rhombohedral ordered Sr₀.₅Ca₀.₅Se₀.₅Te₀.₅ in #160 | PET-OMat-S+D3(BJ) (machine-learned potential) | lowest zone-centre optic mode frequency (negative when imaginary): 101.2 1/cm
tetragonal ordered W₀.₅Mo₀.₅Pt₂ in #123, +1.6% uniaxial strain along [001] | HSE06 | electronic density of states near the Fermi level (within about 0.2 eV): 0.512 states/eV per atom | stress along the uniaxial loading direction (positive for tension): 4.511 GPa
Co2AlSi in Fm-3m, +0.8% biaxial strain in the (110) plane | HISS | lowest zone-centre optic mode frequency (negative when imaginary): 259.6 1/cm
tetragonal cadmium selenide in #87 | r2SCAN | computed minimum direct band gap: 1.244 eV; vs measured: CdSe (hexagonal, P63mc): band gap = 1.7 eV
monoclinic Be3 Se1 Te3 Zn1 in #6 | HSE06 | volume per atom: 23 Å³/atom
trigonal silicon disulfide in #154, at 3 GPa | r2SCAN | static εr: 8
rhombohedral Be1 S1 Te3 Zn3 in #160 | LDA | volume per atom: 23 Å³/atom
monoclinic Cs2 F6 Li1 Na3 in #5 | PBEsol | formation energy from the elements: -2.7 eV per atom